{"compound": "alpha-Al2O3", "space_group": "R-3c", "system": "Ta on Al's site, charge +2", "method": "r2SCAN", "remark": "such values missed their lab check, which had only other elements", "Al 2p XPS binding energy shift from the pristine host (initial-state approximation, one atom 2.8 Å away from the defect center) [eV]": 1.12, "average change in aluminum 2p binding energy from its perfect-crystal value for 3 atoms 2.9 Å from the defect center (initial-state approximation) [eV]": 0.99, "average change in aluminum 2p binding energy from its perfect-crystal value for 2 atoms 3.3 Å from the defect center (initial-state approximation) [eV]": 0.80}
{"compound": "2H-aluminum nitride", "system": "C_i center, charge +2", "method": "r2SCAN", "remark": "such values missed their lab check, which had only other elements", "Al 2p XPS binding energy shift from the pristine host (initial-state approximation, one atom 1.9 Å away from the defect center) [eV]": 1.14, "Al 2p XPS binding energy shift from the pristine host (initial-state approximation, one atom 2.5 Å away from the defect center) [eV]": 1.63, "average change in aluminum 2p binding energy from its perfect-crystal value for 2 atoms 2.6 Å from the defect center (initial-state approximation) [eV]": 1.62, "Al 2p XPS binding energy shift from the pristine host (initial-state approximation, one atom 3.3 Å away from the defect center) [eV]": 0.82}
{"compound": "zincblende aluminum arsenide", "space_group": "F-43m", "system": "H_i center, charge +1", "method": "r2SCAN", "remark": "such values missed their lab check, which had only other elements", "Al 2p XPS binding energy shift from the pristine host (initial-state approximation, one atom 1.8 Å away from the defect center) [eV]": 0.80, "average change in aluminum 2p binding energy from its perfect-crystal value for 3 atoms 3.2 Å from the defect center (initial-state approximation) [eV]": 0.37, "Al 2p XPS binding energy shift from the pristine host (initial-state approximation, one atom 4.2 Å away from the defect center) [eV]": 0.34}
{"compound": "rhombohedral LAO", "space_group": "R-3c", "system": "V_La-H_i associate, charge -2", "method": "r2SCAN", "remark": "such values missed their lab check, which had only other elements", "average change in aluminum 2p binding energy from its perfect-crystal value for 2 atoms 2.8 Å from the defect center (initial-state approximation) [eV]": -0.03, "La 3d XPS binding energy shift from the pristine host (initial-state approximation, one atom 3.3 Å away from the defect center) [eV]": -0.22, "Al 2p XPS binding energy shift from the pristine host (initial-state approximation, one atom 3.8 Å away from the defect center) [eV]": -0.24}